| Formula | Symmetry | System | Functional | Result |
|---|---|---|---|---|
| Ba2Ni2O5 | Aea2 | - | r2SCAN+U | total magnetic moment per atom 0.00 μB per atom |
| Y2ThFeC3 | P4/mmm | double counting: fixed, bands: r2scan, kelvin: 600 | r2SCAN+DMFT at 600 K with a fixed double counting | proportion of states on the magnetic ions at the poorer edge of the DMFT band gap, defined as 0 if the gap is absent or set by a broad band 0.00 % |
| K8Pb2O7(O2) | P1 | - | HSE06 | computed E_gap 2.64 eV |
| KNa2Ca4Fe8As8P4 | P-1 | - | r2SCAN | total magnetic moment per atom 0.00 μB per atom |
| Ca7Cu17O24 | Pmm2 | - | r2SCAN+U | maximum local magnetic moment 0.69 μ_B; Js 0.00 T; energy advantage of parallel spin alignment over the best alternative arrangement -106 meV per magnetic atom |
| V4BS8 | F-43m | - | r2SCAN | rigidity modulus 64 GPa; Young's modulus 156 GPa |
| Ta2WC2 | P4/nmm | - | r2SCAN | formation energy -0.56 eV atom⁻¹ |
| MgHfMn2 | Cm | - | r2SCAN | density 7.28 g/cm3; formation energy ΔEcp relative to the most competing phases 141 meV atom⁻¹; cohesive energy Ec 3.64 eV atom⁻¹; DOS at EF 0.62 per eV per atom |
| NiGaMoO4 | Imma | - | r2SCAN+U | formation energy -1.84 eV atom⁻¹ |
| In3N | R-3c | - | r2SCAN | density 7.61 g/cm3; formation energy ΔEcp relative to the most competing phases 367 meV atom⁻¹; cohesive energy Ec 2.68 eV atom⁻¹; DOS at EF 0.41 per eV per atom |
| (101)-oriented MgAgBi surface | Pnma | - | r2SCAN+rVV10 | surface energy 0.59 J/m2 |
| MgAl2SbAsSe4 | R3m | - | G0W0@r2SCAN (with r2SCAN's spin-orbit coupling added) | computed lowest direct energy gap at the G0W0 level including spin–orbit interaction 2.08 eV; computed G₀W₀+SOC gap difference Eg(direct) − Eg(fundamental) 0.12 eV |
| ditungsten boride (W2B) | I4/mcm | (001) face | PBEsol | work function φ 5.09 eV |
| Pt2CrO7 | P-1 | - | r2SCAN+rVV10 | formation energy -1.04 eV atom⁻¹ |
| MgScGaO4 | P4122 | - | r2SCAN+U | total magnetic moment per atom 0.00 μB per atom |
| Ni2WO6 | P3 | - | r2SCAN+U | formation energy -1.50 eV atom⁻¹ |